DFT results

Calculations on a free-standing (101) film of 5 cation layers cut from tetragonal (P42/nmc) Hf0.5Zr0.5O2 (indexed on a 3.6 × 3.6 × 5.2 Å cell, Hf and Zr in alternate planes, with 1 HF taken up on each face per 45 Å² cell) with r2SCAN+rVV10 (remark: not checked against measurements; sensitive to the arrangement of H; the k-mesh can miss a band edge) yield an ionisation energy (face with the higher vacuum level) of 7.67 eV, an ionisation energy (face with the lower vacuum level) of 7.59 eV, an electron affinity (face with the higher vacuum level) of 2.96 eV, an electron affinity (face with the lower vacuum level) of 2.88 eV and a calculated band gap (counting any surface states) of 4.71 eV. With r2SCAN+rVV10, we obtain for a T-phase (P42/nmc) ZrO2 (101) film with 5 layers of metal ions and vacuum on both sides (Miller indices referred to a 3.6 × 3.6 × 5.2 Å cell, 3 NH3 adsorbed per 45 Å² surface cell on each side) (remark: the same calculation in HSE06 missed its lab check; it may have no barrier to the lower form; sensitive to the arrangement of H; only metastable; the k-mesh can miss a band edge) an ionisation energy (from the bulk band edge, mean of both faces) of 5.55 eV. Calculations on a T-phase (P42/nmc) HfO2 (100) film with 8 layers of metal ions and vacuum on both sides ((a, b, c) = (3.6, 3.6, 5.2) Å for indexing, 2:1 F-for-O exchange on both faces, 3 O replaced per face per 37 Å² cell) with r2SCAN+rVV10 (remark: the same calculation in HSE06 missed its lab check; it may have no barrier to the lower form; only metastable; the k-mesh can miss a band edge) yield an ionisation energy (from the bulk band edge, face with the higher vacuum level) of 10.18 eV and an ionisation energy (from the bulk band edge, face with the lower vacuum level) of 10.00 eV.